At the VASP (PBE) level, the SV⁰ defect with cap-site C and back-site Sn in cubic SiC strained by (−2%, +2%, +2%) shows an axial zero-field splitting (ZFS) constant D of 1515 MHz, a non-axial zero-field splitting parameter E of 178 MHz, an isotropic hyperfine coupling of ¹³C at C1 of 42.3 MHz and a dipolar hf parameter b (¹³C, C1) of 14.4 MHz.
According to PBE, As1 La2 Te1 in P4/mmm has a mass per unit volume of 6.25 g cm⁻³, a cohesive energy E$_c$ of 5.04 eV atom⁻¹ and an electronic DOS g(E$_F$) of 0.42 per eV per atom.
According to PBE, Ba1 Rh1 in P6$_3$/mmc has an E$_{form}$ of -0.16 eV atom⁻¹.
At the DFT code (r2SCAN) level, aluminum-doped 4H-SiC with a doping concentration of 10^18.35 cm⁻³, annealed at 1600 °C after growth at 1600 °C, an anion share of 1 and a hydrogen pressure of 10^−4 bar (remark: hydrogen from H2 or its compound with the anion, whichever gives it the lower chemical potential; an upper limit) shows a decimal logarithm of the compensation charge density in cm⁻³ of 12.